Calculated properties

| Compound | Space group | Theory | Result |
|---|---|---|---|
| orthorhombic Mn1 O5 V2 | Cmcm | r2SCAN+U | heat of formation -2.37 eV per atom |
| LiAg4F7 | P1 | r2SCAN | total magnetic moment per atom 0.00 Bohr magnetons per atom |